{"compound": "In2Ga3AuBi6", "space_group": "P3m1", "method": "PET-OMAD-S (machine-learned potential)", "bulk modulus [GPa]": 39}
{"compound": "NiAg2Zn", "space_group": "P4/mmm", "method": "MACE-MPA-0 (machine-learned potential)", "shear modulus (Hill average) [GPa]": 40.33, "Young's modulus (Hill average) [GPa]": 107.1, "elastic constant C11 [GPa]": 135.9, "elastic constant C12 [GPa]": 98.87, "elastic constant C13 [GPa]": 85.63, "elastic constant C33 [GPa]": 127.8}